- fcc Cu(111)–C11b WSi$_2$(110) contact, from bottom to top, 3:1 cell coincidence, strain no more than 1.9%, close-packed rows aligned: DFT (PBEsol) (remark: the same calculation in r2SCAN missed its lab check; an idealized interface) work of adhesion (between the lower Cu and the upper WSi2) 3.28 J/m²
- the gas-phase dissociation SnMe2Br → SnMeBr + CH3: PBE0-D3(BJ)//ωB97X-D3(BJ) (remark: not checked against measurements) bond dissociation energy at 0 K 1.40 eV
- gaseous WEtF5, name: ethylpentafluorotungsten: binary-encounter-Bethe (BEB) theory on Hartree-Fock orbitals with an ωB97M-V threshold (remark: not checked against measurements; Hartree-Fock's electronic state may differ from DFT's) total electron-impact ionization cross section at 100 eV 12.7 Å², total electron-impact ionization cross section at 200 eV 11.4 Å², total electron-impact ionization cross section at 500 eV 7.43 Å², total electron-impact ionization cross section at 1000 eV 4.71 Å²
- SiGe (F-43m) with B on 3.12% of the Ge sites (7.3×10²⁰ cm⁻³), ordered alloy, periodic array of neutral dopants, at the undoped r2SCAN lattice, no spin-orbit coupling: LAK on r²SCAN geometries (remark: not checked against measurements) energy of the conduction valley at L relative to the band edge (undoped host) 0.451 eV, change on doping in the energy of the conduction valley at L relative to the band edge -0.017 eV
- gaseous GeH3N(CH3)2: ωB97X-D3(BJ) dipole moment 0.60 D
- HZO (space group Pc), tungsten at the hafnium position, spin-polarized, total moment 1 μB at charge state -3 and 0 μB at charge state -4: HISS mass-weighted displacement ΔQ between the charge states (-3/-4) 7.27 amu^½ Å, largest displacement of an atom between the charge states (-3/-4) 0.45 Å
- reaction Ru(PhEt)(chd)* → Ru(cyclo[C(CHCH3)CHCHCHCHCH])(chd)* + H* on Ru(0001) precovered with 5.0 O per nm², 1.59 nm² cell, PhEt: ethylbenzene, chd: 1,3-cyclohexadiene: harmonic transition-state theory on optB88-vdW//rev-vdW-DF2 (remark: the same calculation in rev-vdW-DF2 missed its lab check on clean surfaces' barriers; may be too fast, as any rise to the separated fragments isn't counted) log10 of the forward rate constant in s⁻¹ (200 °C) 8.6, log10 of the forward rate constant in s⁻¹ (300 °C) 9.3, log10 of the forward rate constant in s⁻¹ (400 °C) 9.9
- rutile (titanium dioxide), titanium monovacancy, charge 0, spin 1, about C1 symmetry, nucleus: O with 2 Ti at 1.79 to 1.81 Å, 2.45 Å from the atom with the most spin: PBEsol on HSE06 geometries (remark: the state is in doubt) isotropic ¹⁷O hyperfine coupling a -2.97 MHz, axial ¹⁷O hyperfine coupling b (A∥ = a + 2b) -3.12 MHz, quadrupole coupling eQVzz/h of ¹⁷O 0.35 MHz, net spin on the atom (in its Voronoi cell) 0.037 electrons
- benzaldehyde adsorbed on bare RuO2(110), coverage 0.85 per nm², intact: r²SCAN+rVV10 (remark: the slab's magnetism is unchecked; the slab's magnetism is probably much exaggerated) shortest bond from adsorbate O to surface Ru 2.13 Å, largest change in C-O bond length on adsorption 0.027 Å, largest change in C-C bond length on adsorption -0.025 Å, largest change in C-H bond length on adsorption -0.013 Å
- wet-etch step in which HCl in water breaks the Si-O bond of the SiO$_2$ cluster model Si(OSiH$_3$)F$_2$-OSiH$_3$, extra explicit H2O: 3, etchant: 1 mol/L, preassociated, mechanism: associative: DLPNO-CCSD(T)/CBS//B3LYP-D4 plus ωB97M-V/SMD solvation (remark: this method missed its lab check) Gibbs energy of the reactant complex relative to the separated reactants (25 °C) 27.5 kJ/mol, Gibbs energy of the first transition state relative to the separated reactants (Si-O forms, 25 °C) 66.1 kJ/mol, Gibbs energy of the first intermediate relative to the separated reactants (adduct, 25 °C) 57.0 kJ/mol, Gibbs energy of the second transition state relative to the separated reactants (Si-Cl forms and H transfer, 25 °C) 102.5 kJ/mol, Gibbs energy of the second intermediate relative to the separated reactants (adduct, 25 °C) 85.7 kJ/mol, Gibbs energy of the third transition state relative to the separated reactants (Si-O breaks, 25 °C) 98.3 kJ/mol
- gaseous Si(O)H, name: hydridooxosilicon: CCSD(T)//ωB97X-D3(BJ) (remark: not checked against measurements) vertical ionization energy 9.60 eV, adiabatic ionization energy (the cation is rearranged) 6.27 eV, vertical electron affinity 1.77 eV, adiabatic electron affinity 2.02 eV, anion vertical detachment energy 2.14 eV
- Al(C$_2$H$_5$)Br* → Al(C$_2$H$_5$)* + Br* on Al/Sc-terminated Al$_3$Sc(111): r²SCAN+rVV10//rev-vdW-DF2 (remark: the same calculation in rev-vdW-DF2 missed its lab check) activation barrier from the adsorbed reactant 0.09 eV
- ZB indium phosphide, phosphorus monovacancy, defect charge +2, electron spin 1/2, point symmetry close to C_3v: DD-PBE0 on HSE06 geometries (remark: this charge is never the stable one) net spin on all the In atoms 0.70 electrons, net spin on all the P atoms 0.29 electrons
- gaseous MoOCl3⁻, triplet, anion of: trichlorooxomolybdenum: ωB97X-D3(BJ) Hirshfeld charge on the Mo atom 0.53 e, Hirshfeld charge on the O atom -0.41 e, Hirshfeld charge on each Cl atom -0.38 e, Hirshfeld spin population on the Mo atom 1.65, Hirshfeld spin population on the O atom 0.01, Hirshfeld spin population on each Cl atom 0.12
- clean Co(0001), surface Co atom (bonded to 9 Co, and to Mo of the adsorbate; level with the adsorbate-free surface's top heavy atom) beside reacted Mo(CO)6 (split into C5MoO5 (on Co) and CO (on Co)), adsorbed at an areal density of 1.19/nm²: RPBE ΔSCF on r²SCAN+rVV10 geometries (remark: its lab check passed, but had no case like this; other products may be lower; about the mean of a spin-split line) core-level Co 2p3/2 binding-energy shift (relative to the substrate's own line) -0.10 eV
- LaMg$_2$Cu$_9$ (space group P6$_3$/mmc), r2SCAN-optimized geometry: PBEsol + Boltzmann transport with a constant mean free path (remark: not checked against measurements) transverse orbital magnetoresistance Δρ/ρ (averaged over three axes, with field times mean free path at 100 T nm) 9.2 %, transverse orbital magnetoresistance Δρ/ρ (averaged over three axes, with field times mean free path at 1000 T nm) 160 %, longitudinal orbital magnetoresistance Δρ/ρ (averaged over three axes, with field times mean free path at 100 T nm) 3.1 %, longitudinal orbital magnetoresistance Δρ/ρ (averaged over three axes, with field times mean free path at 1000 T nm) 37 %
- amorphous HfO$_2$ with 6.7 OH/nm², reaction C3H9OSi* + H* → C3H10OSi at a full inhibitor layer of hexamethyldisilazane (bound by SiMe3(NHSiMe3) + H* → SiC3H9* + SiC3H11N; 2.5 per nm²), A = 1.19 nm² per cell: transition-state theory on HSE06-D3(BJ)//r²SCAN+rVV10 (remark: r2SCAN+rVV10 missed its lab check on layers' densities and losses; one patch of a glass that a learned potential made) Arrhenius activation energy of the forward reaction (250 °C) 0.70 eV, log10 of the rate constant of the forward reaction in s⁻¹ (250 °C) 5.6, Arrhenius activation energy of desorption of the gaseous product (250 °C) 1.45 eV, log10 of the rate constant of desorption of the gaseous product in s⁻¹ (250 °C) 4.4
- gas-phase dissociative electron attachment e⁻ + HiPr-fmd → (CH3)2CHNHCHNC(CH3)2 + H⁻, parent molecule: N,N'-diisopropylformamidine: ωB97M-V//ωB97X-D3(BJ) (remark: not checked against measurements) thermochemical threshold energy at 0 K 2.83 eV
- nickel monoaluminide (space group Pm$\bar{3}$m), vacancy-mediated migration of cobalt, substitutional on the Al site, paired with V_Al: RPBE on r²SCAN geometries (remark: not checked against measurements) solute-vacancy binding energy (positive if they attract) 0.13 eV
- the gas-phase dissociative ionization e⁻ + 4-ClC6H4NH2 → C6H4Cl⁺ (SMILES Clc1cc[c]cc1) + NH2 + 2 e⁻, parent molecule: 4-chloroaniline: ωB97M-V//ωB97X-D3(BJ) thermochemical threshold energy at 0 K 12.87 eV
- gaseous Zr(SH)2, name: bis(sulfanyl)zirconium: B2GP-PLYP-D3(BJ)//ωB97X-D3(BJ) (remark: the singlet is spin-contaminated, so the true gap may differ much; a ground state's spin is unsure) electronic energy of the singlet relative to the triplet 0.09 eV
- Ta (space group Im-3m), F migration by the interstitial mechanism, under 1 bar each of HF and H2, as if the solution stayed dilute and no compound formed: PBEsol + harmonic transition-state theory on rescaled r²SCAN geometries and vibrations (remark: not checked against measurements) log10 of the permeability in atoms/(m s) (100 °C) -8.2, log10 of the permeability in atoms/(m s) (400 °C) 3.3, log10 of the permeability in atoms/(m s) (800 °C) 8.8
- rhodium (space group Fm$\bar{3}$m), substitutional-interstitial Al-O pair (Al on the Rh site), 108-atom host supercell, defects separated by 1.76 Å, no host atom adjacent to both, 3 rhodium atoms next to the oxygen: r2SCAN meta-GGA change in the relaxation volume on pairing -1.9 Å³, largest displacement of a host atom 0.22 Å, Bader charge of Al 2.18 e, shortest Al-Rh distance 2.48 Å, displacement of Al off the lattice site 0.32 Å, Bader charge of O -1.11 e
- amorphous indium gallium zinc oxide with an atomic ratio of In:Ga:Zn = 2:2:1, O atom (bonded to 2 In and 1 Ga; 3.63 Å from the defect) at interstitial H (charge +1; as a hydroxyl; nearest metals Ga at 2.3 Å, Zn at 2.5 Å, Zn at 2.9 Å, In at 3.0 Å and In at 3.1 Å): LAK on r²SCAN geometries (remark: such values missed their lab check; a learned potential made the glass) quadrupole coupling C_Q of ¹⁷O 4.81 MHz
- gaseous WBr, name: tungsten monobromide: r²SCAN-D4//ωB97X-D3(BJ) (remark: not checked against measurements; includes a large, rough spin-orbit shift; a ground state's spin is unsure) adiabatic electron affinity 1.34 eV, anion vertical detachment energy 1.41 eV
- amorphous In-Ga-Zn oxide (In:Ga:Zn = 1:3:2), O atom (bonded to 1 In and 3 Zn; 2.67 Å from the defect) at interstitial H (charge -1; as H on metal; nearest metals Zn at 1.8 Å, In at 1.9 Å, Ga at 2.7 Å, In at 3.2 Å and Ga at 3.2 Å): LAK on r²SCAN geometries (remark: such values missed their lab check; a learned potential made the glass; usually not the lowest form at this charge) quadrupole coupling C_Q of ¹⁷O -2.25 MHz
- clean Pt(111), reaction Mo(NMe2)4 → Mo(NMe2)3* + NMe2* (Mo(NMe2)4 = tetrakis(dimethylamido)molybdenum), A = 1.07 nm² per cell: r²SCAN+rVV10 (remark: this method missed its lab check on barriers; a higher saddle may lie on the way; crowded by its periodic images; its electronic state is in doubt; other bonds change too) activation barrier (from the adsorbed state) 0.60 eV, transition-state energy (relative to the separated reactants) -3.73 eV
- O$_2$* → 2 O* on Co/Si-terminated CoSi(100): rev-vdW-DF2 (remark: this method missed its lab check; it probably has a faster way to split) activation barrier from the adsorbed reactant 0.12 eV, energy of the transition state relative to the gas-phase reactant -2.21 eV
- gas-phase dissociation WCp(CO)2(NO)⁺ → W(CO)2(NO) + Cp⁺: ωB97M-V//ωB97X-D3(BJ) (remark: not checked against measurements) dissociation energy at 0 K 6.72 eV
- amorphous In-Zn-O with In:Zn = 1:3, Zn atom (bonded to 5 O; 3.13 Å from the defect) at interstitial H (charge -1; as H on metal; nearest metals Zn at 1.7 Å, Zn at 1.8 Å, Zn at 2.5 Å, Zn at 2.6 Å and Zn at 3.0 Å): r2SCAN meta-GGA (remark: such values missed their lab check; a learned potential made the glass; usually not the lowest form at this charge; includes a lasting rearrangement of the glass) quadrupole coupling C_Q of ⁶⁷Zn -21.0 MHz, field-gradient asymmetry η 0.77
- C$_2$H$_6$* → C$_2$H$_5$* + H* on Al/Co-terminated CoAl(110): harmonic transition-state theory on RPBE//rev-vdW-DF2 (remark: the reactant is unbound in this method, so this means little) log10 of the forward rate constant in s⁻¹ (200 °C) 3.3, log10 of the forward rate constant in s⁻¹ (300 °C) 4.7, log10 of the forward rate constant in s⁻¹ (400 °C) 5.7
- clean GaN(10-10), strained by −3.0% in its plane, neutral Si atom on Ga's site, 1.24 nm² cell: r²SCAN+rVV10 (remark: the reference has a trapped carrier, so it depends on that one's depth) Bader charge of the Si atom (in the top atomic layer) 2.36 e, Bader charge of the Si atom (in the second atomic layer) 3.18 e, Bader charge of the Si atom (in the third atomic layer) 3.17 e, Bader charge of the Si atom (in the fourth atomic layer) 3.16 e